Simulation summary

| compound | symmetry | system | method | remark | result |
|---|---|---|---|---|---|
| Hf5Pt3 | P-4m2 | +3% uniaxial strain along [001], other dimensions held | MS2 | - | D(E) averaged from about 0.2 eV below to about 0.2 eV above E_F 0.742 states/eV per atom |
| MoTiSiC3 | P3m1 | - | DFT-HSE06 | - | D(E) averaged from about 0.2 eV below to about 0.2 eV above E_F 0.290 states/eV per atom |
| PdAu2Sn4 intermetallic | R-3m | uniaxial strain ε = +1% along [0001] | DFT (LDA) | - | D(E) averaged from about 0.2 eV below to about 0.2 eV above E_F 0.426 states/eV per atom |
| MgLu3O (magnesium lutetium oxide) | Pm-3m | (111) in-plane biaxial strain of +3% | DFT-HSE06 | - | D(E) averaged from about 0.2 eV below to about 0.2 eV above E_F 0.491 states/eV per atom; ΔE vs. the undeformed cell 18.00 meV atom⁻¹; mean biaxial stress (tension positive) 4.436 GPa |
| Mo2RuCu | P4mm | - | DFT-r2SCAN | - | D(E) averaged from about 0.2 eV below to about 0.2 eV above E_F 0.945 states/eV per atom; average Fermi velocity 2.698 10⁵ m/s; free-carrier plasma energy averaged over all directions 4.142 eV; ħω_p,ab 4.103 eV; bare c-axis plasma frequency ω_p,c 4.219 eV; bulk resistivity × MFP, directional mean 9.914 10⁻¹⁶ Ω m² |
| BaMgAu2Ga2 intermetallic | P-3m1 | - | MGGAC | - | D(E) averaged from about 0.2 eV below to about 0.2 eV above E_F 0.418 states/eV per atom |
| MoAlGe (molybdenum aluminum germanide) | P3212 | - | DFT-PBEsol | - | D(E) averaged from about 0.2 eV below to about 0.2 eV above E_F 0.595 states/eV per atom |
| BaAg2Si2 (barium silver silicide) | I4/mmm | with the lattice vectors of BaAg2Ge2 | rev-vdW-DF2 | - | D(E) averaged from about 0.2 eV below to about 0.2 eV above E_F 0.370 states/eV per atom |
| Mg2ZnIn | Cmmm | on the lattice of Mg2AuIn | vdW-DF3-opt1 | - | D(E) averaged from about 0.2 eV below to about 0.2 eV above E_F 0.388 states/eV per atom |
| Hf5Al intermetallic | Cmmm | - | SCAN | - | D(E) averaged from about 0.2 eV below to about 0.2 eV above E_F 1.013 states/eV per atom |
| 2H-NbS2 | P63/mmc | under biaxial strain of +2.4% in the (0001) plane, other dimensions fixed | LDA (VWN)+SOC | - | D(E) averaged from about 0.2 eV below to about 0.2 eV above E_F 1.004 states/eV per atom |
| SrZnIn2Sn intermetallic | I4mm | - | DFT (LDA) | - | D(E) averaged from about 0.2 eV below to about 0.2 eV above E_F 0.256 states/eV per atom |
| In3BN2P2 | P-4m2 | (001) in-plane biaxial strain of +1.5% | r2SCAN+SOC | - | D(E) averaged from about 0.2 eV below to about 0.2 eV above E_F 0.079 states/eV per atom; ΔE vs. the undeformed cell 3.614 meV atom⁻¹; mean biaxial stress (tension positive) 2.279 GPa |
| LaPtC2 (lanthanum platinum carbide) | Amm2 | - | DFT-r2SCAN | - | D(E) averaged from about 0.2 eV below to about 0.2 eV above E_F 0.358 states/eV per atom; average Fermi velocity 3.661 10⁵ m/s; free-carrier plasma energy averaged over all directions 3.050 eV; bulk resistivity × MFP, directional mean 21.55 10⁻¹⁶ Ω m² |
| Hf2MnRu intermetallic | Fm-3m | - | DFT (LDA) | - | D(E) averaged from about 0.2 eV below to about 0.2 eV above E_F 0.853 states/eV per atom; average Fermi velocity 3.757 10⁵ m/s; electron spin polarization in an energy window around E_F -19.89 %; largest single-site spin moment (m_max) 0.250 μ_B |
| TaN (tantalum nitride) | P-62m | (0001) in-plane biaxial strain of -1.6% | r2SCAN+D3(BJ)+SOC | - | D(E) averaged from about 0.2 eV below to about 0.2 eV above E_F 0.084 states/eV per atom; ΔE vs. the undeformed cell 13.40 meV atom⁻¹; mean biaxial stress (tension positive) -12.14 GPa |
| Pb2CuO2F2 | I4/mmm | - | optB86b-vdW+U | - | D(E) averaged from about 0.2 eV below to about 0.2 eV above E_F 0.119 states/eV per atom |
| V2Ir3Al | P4/mmm | - | TM | doubtful: the cell isn't fully relaxed | D(E) averaged from about 0.2 eV below to about 0.2 eV above E_F 0.767 states/eV per atom |
| Hf3TiIr4 | Imm2 | -1.5% biaxial strain in the (100) plane, other dimensions held | SCAN | - | D(E) averaged from about 0.2 eV below to about 0.2 eV above E_F 0.589 states/eV per atom |
| Ta3Pt4 intermetallic | I4/mmm | - | DFT-r2SCAN | - | D(E) averaged from about 0.2 eV below to about 0.2 eV above E_F 0.433 states/eV per atom |
| BaScSe2 (barium scandium selenide) | R-3m | - | SCAN | - | D(E) averaged from about 0.2 eV below to about 0.2 eV above E_F 0.499 states/eV per atom; average Fermi velocity 4.749 10⁵ m/s |
| BaCuNiGa intermetallic | R3m | with the lattice vectors of BaIrNiGa | GAM | - | D(E) averaged from about 0.2 eV below to about 0.2 eV above E_F 0.757 states/eV per atom; average Fermi velocity 3.977 10⁵ m/s |
| Ga3InNAs3 | Pmm2 | - | DFT-PBEsol | - | D(E) averaged from about 0.2 eV below to about 0.2 eV above E_F 0.055 states/eV per atom; G_Hill 38.82 GPa; polycrystalline Young's modulus (Hill) 100.0 GPa; ν_H 0.289; estimated Vickers hardness (empirical correlation) 5.861 GPa; polycrystalline longitudinal elastic wave velocity v_l 4.786 km s⁻¹ |
| BaZnCd intermetallic | C2/m | - | DFT-HSE06 | - | D(E) averaged from about 0.2 eV below to about 0.2 eV above E_F 0.492 states/eV per atom |